Simulation summary

We ran optB88-vdW//rev-vdW-DF2 on the reaction I2* → 2 I* on Al-terminated θ-CuAl2(001) (remark: the same calculation in rev-vdW-DF2 missed its lab check; the path may rise further; only an estimate, as no saddle converged; a reactant or product has no intact minimum) and found that its energy of the transition state relative to the gas-phase reactant is -1.72 eV.
When the elementary step Si2H6(ad) → SiH3SiH2(ad) + H(ad) on acac-modified Ir(111) (ligand density 3.1 nm⁻²) (1.61 nm² cell, acac: acetylacetonate) is calculated with rev-vdW-DF2 (remark: this method missed its lab check on clean surfaces' barriers; the layer has a lower arrangement that the search missed; the barrier may be too high, as the path starts above the reactants' lowest state; the layer rearranges into a higher form than its reference, and a lower one may exist; the search may have missed a lower arrangement of the layer; the saddle is mainly another motion than the bond's breaking), the energy of the transition state relative to the gas-phase reactant is 0.28 eV.
When the dissociation of adsorbed MoCl5 into adsorbed MoCl4 and Cl on CH3-precovered Mo(110) (3.6 CH3 per nm²) (lateral cell area: 1.12 nm²) is calculated with rev-vdW-DF2 (remark: this method missed its lab check on clean surfaces' barriers; the saddle has no imaginary mode on a rigid slab; the layer rearranges into a higher form than its reference, and a lower one may exist), the energy of the transition state relative to the gas-phase reactant is -5.95 eV.
We ran optB88-vdW//rev-vdW-DF2 on the O2* → 2 O* step over Rh(111) with ethylcyclopentadienyl (EtCp) preadsorbed at 1.9 ligands/nm² (lateral cell area: 1.57 nm²) (remark: the same calculation in rev-vdW-DF2 missed its lab check on clean surfaces' barriers; any barrier to entering the layer is left out) and found that its energy of the transition state relative to the gas-phase reactant is -1.98 eV.